Computed values

We ran rev-vdW-DF2 on the reaction CuI* + Al* → AlI* + Cu* on Cu(111) (remark: this method missed its lab check; close to its periodic image, so may depend on the cell's size; a lower minimum lies just before the saddle; the top lies below the separated reactants or products) and found that its Ea relative to separately adsorbed reactants is -0.19 eV.

When *Ru(CH2CHCHCH2) + *O → *Ru(CH2CHCHCH) + *OH on Ru(0001) is calculated with rev-vdW-DF2 (remark: this method missed its lab check), the Ea relative to separately adsorbed reactants is 1.51 eV.

We ran RPBE//rev-vdW-DF2 on the reaction TaCl* + H* → Ta* + HCl* on N-terminated ε-TaN(10-11) (remark: freeing the products takes more than this barrier; only an estimate, as no saddle converged; a reactant or product has no intact minimum) and found that its Ea relative to separately adsorbed reactants is 3.53 eV.

We ran RPBE//rev-vdW-DF2 on the reaction of adsorbed Ir(CH2CHCH2) with adsorbed H to give adsorbed Ir and adsorbed CH3CHCH2 on the (111) surface of iridium (remark: the saddle is only one stage's, and another may be higher; DFT didn't follow the whole path) and found that its Ea relative to separately adsorbed reactants is 2.01 eV.

We ran rev-vdW-DF2 on AlH(CH3)2Cl(a) + Cu(a) → Al(CH3)2Cl(a) + CuH(a) on θ-CuAl2(001) (Al-terminated) (remark: this method missed its lab check; an adsorbate has partly split; the surface itself rearranges) and found that its Ea relative to separately adsorbed reactants is 0.47 eV.

We ran RPBE//rev-vdW-DF2 on the bimolecular step Ti(N(CH3)2)2Cl2(ad) + AlCl2(ad) → Ti(N(CH3)2)2Cl(ad) + AlCl3(ad) on the Al-terminated γ-TiAl(110) slab and found that its Ea relative to separately adsorbed reactants is 0.56 eV.

We ran optB88-vdW//rev-vdW-DF2 on Al(C2H5)2* + RuCl4* -> Al(C2H5)2Cl* + RuCl3* on Al-terminated RuAl (100) (remark: the same calculation in rev-vdW-DF2 missed its lab check) and found that its Ea relative to separately adsorbed reactants is 0.08 eV.

When the reaction WCl5* + BH2* → WCl4* + BH2Cl* on W(110) is calculated with r2SCAN+rVV10//rev-vdW-DF2 (remark: the same calculation in rev-vdW-DF2 missed its lab check; only an estimate, as no saddle converged), the Ea relative to separately adsorbed reactants is 0.27 eV.

When TiCl4* + H* → TiCl3* + HCl* on the Si-terminated TiSi(210) surface (b < c < a) is calculated with r2SCAN+rVV10//rev-vdW-DF2 (remark: the same calculation in rev-vdW-DF2 missed its lab check), the Ea relative to separately adsorbed reactants is 1.46 eV.

We ran RPBE//rev-vdW-DF2 on the step NH2* + O* → NH* + OH* on CoSi2(111) with Si termination (remark: a lower minimum lies just before the saddle) and found that its Ea relative to separately adsorbed reactants is 0.51 eV.

We ran r2SCAN+rVV10//rev-vdW-DF2 on CH* + O* → OH* + C* on the Co(0001) surface (remark: the same calculation in rev-vdW-DF2 missed its lab check) and found that its Ea relative to separately adsorbed reactants is 1.61 eV.

We ran rev-vdW-DF2 on the step RhF* + H* → Rh* + HF* on the Al/Rh-terminated RhAl(110) surface (remark: this method missed its lab check; the saddle is only one stage's, and another may be higher; DFT didn't follow the whole path) and found that its Ea relative to separately adsorbed reactants is 0.63 eV.

When *MoO2I2 + *Si → *MoO2I + *SiI on Mo(110) is calculated with rev-vdW-DF2 (remark: this method missed its lab check), the Ea relative to separately adsorbed reactants is 1.45 eV.

When the bimolecular surface step from Al(N(CH3)2)2* + TaCl5* to Al(N(CH3)2)2Cl* + TaCl4* on Al3Ta(110) terminated by Al atoms is calculated with RPBE//rev-vdW-DF2 (remark: a lower minimum lies just before the saddle), the Ea relative to separately adsorbed reactants is 0.24 eV.

When the reaction TiI4* + AlCl3* → AlCl3I* + TiI3* on Al-terminated Al3Ti(110) is calculated with optB88-vdW//rev-vdW-DF2 (remark: the same calculation in rev-vdW-DF2 missed its lab check; the program warned about an electronic state; only an estimate, as no saddle converged), the Ea relative to separately adsorbed reactants is 1.36 eV.

When *CH3N(CH3)CH2CN(CH3)CH3 + *O → *CH3N(CH2)CH2CN(CH3)CH3 + *OH on Ni(111) is calculated with rev-vdW-DF2 (remark: this method missed its lab check; close to its periodic image, so may depend on the cell's size), the Ea relative to separately adsorbed reactants is 1.37 eV.